amorphous InGaZnO4 generated with a cooling rate of 3 K/ps, O atom (bonded to 2 In and 1 Ga at 1.83 to 2.15 Å), pristine structure from quench run 7 / LAK on r2SCAN geometries (remark: such values missed their lab check; a learned potential made the glass) / C_Q(¹⁷O) 4.23 MHz